Simulation summary

Crystal, System, Method, Remark, Transition level above valence band of bixbyite In2O3 (+1/0) [eV]
Sn_In-H complex near the amorphous Al₂O₃/bixbyite In₂O₃(001) interface, "0.9 Å inside the bixbyite In₂O₃ layer, measured from interface 1", TASK, one site in one model; a metastable level in HSE06; the passivant doesn't stay bonded at the defect; its depth differs with its charge; the same calculation in HSE06 missed its lab check, 1.14